Calculated properties

Crystal	Symmetry	Case	lab value	Method	Remark	Highest phonon wavenumber at q = 0 (without LO–TO splitting) [cm⁻¹]
Cu₂Ag	I4/mcm, no. 140	-	-	GGA-PBEsol	without LO-TO splitting	263
Ca4NAsTe	Cmcm	-	-	PET-OMat-S (machine-learned potential)	without LO-TO splitting	467
GaAgSe₂O₈	C2/m, no. 12	-	-	GGA-PBEsol	without LO-TO splitting	915
AgAuCu2Sn8	I4/mmm	-	-	HSE	without LO-TO splitting	146
NbF₄	I4/mmm, no. 139	-	-	r2SCAN+rVV10	without LO-TO splitting	629
GaTaSeCl₄	C2, no. 5	-1% uniaxial strain along [100]	-	rVV10	without LO-TO splitting	346
C	Fd-3m	+2.4% uniaxial strain along [111]	unstrained C (diamond, Fd-3m): highest zone-centre phonon 1332 cm⁻¹ (single crystal, Raman)	r²SCAN	without LO-TO splitting	1319
ZnPb₃STe₃	R3m, no. 160	-	-	PET-OMAD-S (machine-learned potential)	without LO-TO splitting	186
Sn₂AgTe₃	Immm, no. 71	+3% uniaxial strain along [010]	-	DFT-LDA	without LO-TO splitting	125
WBaF₆	Fm-3m, no. 225	-1% uniaxial strain along [001]	-	r²SCAN	without LO-TO splitting	638
Al₄NSb₃	I-42m, no. 121	-	-	DFT-LDA	without LO-TO splitting	578
L12 SnNi₃	Pm-3m, no. 221	+0.8% uniaxial strain along [001]	-	HISS	without LO-TO splitting	264
Mo₂WNb	Imm2, no. 44	-	-	GGA-PBEsol	without LO-TO splitting	271
Mg₄K₂Cs₂SbP₃	I4mm, no. 107	-	-	GGA-PBEsol	without LO-TO splitting	331
Ba2SrPbPt2O6	Cm	+0.8% biaxial strain in the (010) plane	-	GGA-PBEsol	without LO-TO splitting	616
HgAgSbO₄	I-4, no. 82	-	-	GGA-PBEsol	without LO-TO splitting	653